- Ge9SnSi2 (Cm): GFN1-xTB (tight binding) average volume per atom 24 Å³/atom
- (100)-oriented β-CuGaO2 surface, 5.3-Å-thick slab: r²SCAN EA 4.0 eV